crystal  space group  method  result
EuAgTiO₄  Pbcm, no. 57  r²SCAN  avg. Bader vol. (Ag) 18.5 Å^3; avg. Bader vol. (Eu) 14.7 Å^3; avg. Bader vol. (Ti) 7.0 Å^3; avg. Bader vol. (O) 12.4 Å^3
ordered FrI₀.₈Cl₀.₂  Immm, no. 71  r2SCAN+rVV10  avg. Bader vol. (Fr) 47.4 Å^3; avg. Bader vol. (I) 62.9 Å^3; avg. Bader vol. (Cl) 43.1 Å^3
W2SiP  P4mm  r²SCAN  avg. Bader vol. (W) 14.9 Å^3; avg. Bader vol. (Si) 11.6 Å^3; avg. Bader vol. (P) 14.1 Å^3
Tl₃F₄  R3̄m, no. 166  r²SCAN  avg. Bader vol. (Tl) 31.0 Å^3; avg. Bader vol. (F) 17.4 Å^3
Au3InGa7  R-3c  r²SCAN  avg. Bader vol. (Au) 23.8 Å^3; avg. Bader vol. (In) 22.3 Å^3; avg. Bader vol. (Ga) 16.2 Å^3
barium gallate  P6₃, no. 173  r²SCAN  avg. Bader vol. (Ba) 25.3 Å^3; avg. Bader vol. (Ga) 9.1 Å^3; avg. Bader vol. (O) 16.5 Å^3
PdCrTaO6  P42nm  r2SCAN+U  avg. Bader vol. (Pd) 10.9 Å^3; avg. Bader vol. (Cr) 7.6 Å^3; avg. Bader vol. (Ta) 9.0 Å^3; avg. Bader vol. (O) 11.6 Å^3
Li4US5  I4/m  r²SCAN  avg. Bader vol. (Li) 3.7 Å^3; avg. Bader vol. (U) 17.1 Å^3; avg. Bader vol. (S) 30.1 Å^3